DFT results

Compound; System; Method; Remark; Nuclear quadrupole coupling constant C_Q of ⁷¹Ga [MHz]
amorphous InGaZnO4; Ga atom (bonded to 5 O at 1.82 to 2.11 Å), defect-free, quenched sample 5; HSE06 on r²SCAN geometries; "such values missed their lab check; a learned potential made the glass"; -18.8